Computed values

Crystal	Space group	Method	Result
K3SrCe2S6	C2/m	r²SCAN+rVV10	field gradient Vzz (Sr) 3.59 ×10²¹ V/m²; field gradient's asymmetry (Sr) 0.01; quadrupole coupling size (Sr) 26.5 MHz; highest NQR line (Sr) 4.41 MHz
manganese rhodium titanium sulfide MnRhTiS4	Cm, monoclinic	DFT-r2SCAN	field gradient Vzz (Ti) -2.56 ×10²¹ V/m²; field gradient's asymmetry (Ti) 0.02; quadrupole coupling size (Ti) 15.3 MHz; highest NQR line (Ti) 3.28 MHz
strontium aluminum germanide Sr3Al2Ge3	Cmcm, orthorhombic	DFT-r2SCAN	field gradient Vzz (Al) 0.76 ×10²¹ V/m²; field gradient's asymmetry (Al) 0.83; quadrupole coupling size (Al) 2.71 MHz; highest NQR line (Al) 0.737 MHz
Tl2Cu3(SeO3)6	P-1	r²SCAN+U	field gradient Vzz (Tl) -21.9 ×10²¹ V/m²; field gradient's asymmetry (Tl) 0.16